First-principles data

DFT (PBE) run on alpha-Sr2CrO4 (space group I4/mmm), (001) surface, 6.3 Å film finished: work function = 2.18 eV
DFT (PBEsol) run on TaWN2 (space group Imm2), (100) surface, 7.2 Å film finished: work function = 4.58 eV
DFT-LDA run on Al2Cu (space group C2/m, no. 12), (100) surface plane, 6.7 Å slab finished: work function = 4.37 eV
r2SCAN meta-GGA run on FePd2Ni4 (space group C2/m, no. 12), (100) surface plane, 8.5 Å slab finished: work function = 4.59 eV
WC run on MnCo (space group P-6m2, no. 187), (11-20) surface plane, 7.3 Å slab (remark: doubtful) finished: work function = 4.18 eV
DFT-LDA run on GeSb2Se2Te2 (space group R-3m, no. 166), (10-11) surface plane, 3.5 Å slab finished: work function = 4.99 eV
DFT-LDA run on TiTaNbC3 (space group I4mm, no. 107), (110) surface plane, 8.9 Å slab finished: work function = 3.92 eV
revPBE run on zinc-blende TaC, (110) surface plane, 8.5 Å slab finished: work function = 3.96 eV [observed: TaC (Fm-3m): work function 3.8 eV]
r2SCAN meta-GGA run on ZrTiPt2Si2 (space group Pmn21, no. 31), (100) surface plane, 7.7 Å slab finished: work function = 4.50 eV
PBE+D3(BJ) run on GeSi5C2 (space group R3m), (11-20) surface, 8.2 Å film finished: work function = 4.65 eV
optB86b-vdW run on Fe3Ni (space group Cmmm), (010) surface, 3.9 Å film finished: work function = 4.96 eV
r2SCAN meta-GGA run on SrCu2N2 (space group P2/m, no. 10), (110) surface plane, 10.0 Å slab finished: work function = 3.50 eV